Simulation summary

We ran LDA on ZnTa2N4 (Fd-3m) and found that its atomic volume is 11.5 Å³/atom. When As1 Ba1 Ge1 Ru2 (I4mm, tetragonal) is calculated with r2SCAN, the atomic volume is 21.2 Å³/atom. When the zirconium tungsten sulfide ZrWS4 (Cm, monoclinic) is calculated with vdW-DF3-opt1, the atomic volume is 19.3 Å³/atom. We ran LAK on Cu3Ni (Pm-3m) and found that its atomic volume is 11.9 Å³/atom.